Within HSE06, a neutral Ru-site vacancy in CeRu2P2 (cerium ruthenium phosphide) (I4/mmm) (supercell of 25 atoms) is found to have a density of states within about 0.4 eV of the Fermi level of 0.459 states/eV per atom.